## tetragonal AgPtZr4 [P4/mmm, #123], neutral Zr antisite on the Ag site (Zr_Ag), 24-atom simulation cell, with respect to the elemental phases
r2SCAN+SOC results
formation energy: 0.96 eV

## InGa4P5 [R3m], (11-20) surface, 3.9 Å film
PBEsol results
surface energy: 0.64 J/m2

## rhombohedral Al6Ni [R-3, #148], neutral Ni antisite on the Al site (Ni_Al), 63-atom supercell, Ni-rich conditions
HSE06 results
remark: doubtful: it includes the strain energy of another functional's geometry
formation energy: -1.21 eV

## orthorhombic Ag6Au5Ga(001) surface [Immm, #71], 11.9 Å thin film
r2SCAN results
density of states within about 0.2 eV of the Fermi level: 0.294 states/eV per atom